DFT results

DFT-PBEsol predicts that Cd-site Ag (site 3 of 3) in Cd3 Hg1 Se1 Te3 in P1 (1 in 12) has a calculated highest occupied to lowest unoccupied eigenvalue gap of 0.000 eV. DFT-PBEsol predicts that a neutral vacancy on the Nb sublattice in Nb-Pt-Ni compound Nb₂PtNi in I4/mmm (36-atom cell) has a density of states within about 0.4 eV of the Fermi energy of 0.806 states/eV per atom. DFT-HSE06 gives a (1 0 0)-oriented surface of SrIr₂Si₂ (strontium iridium silicide) in P4/nmm (4.1 Å film) a work function Φ of 3.48 eV. DFT-PBEsol predicts that a (1 0 0)-oriented surface of Fe-Ni compound FeNi₆ in I4/mmm (6.1 Å film) has a work function Φ of 4.57 eV.